Formula & Space group & System & Theory & E$_{surf}$ [J/m^2] \\
\hline
Zr5TiN6 & Cmcm & (010) surface & r²SCAN & 2.07 \\